First-principles data

With r²SCAN ΔSCF on r²SCAN+rVV10 geometries, we obtain for a surface O atom (bonded to H and Zn, and to In of the adsorbate; donating an H bond to O; 0.6 Å above the adsorbate-free surface's top heavy atom) beside the adsorbed product of the step O-InMe2* + H2O → O-InMe(OH)* + CH4 (earlier: InMe3 binds at O-H and loses Me as CH4) on hydroxylated wurtzite ZnO(0001) (5.6 bridging OH/nm²) (adsorbate coverage of 0.92 per nm²) (remark: its lab check passed, but had no case like this; the slab has an unscreened polarization field; the product may have lower forms) a final-state contribution to the O 1s core-level shift relative to the substrate peak of 1.01 eV.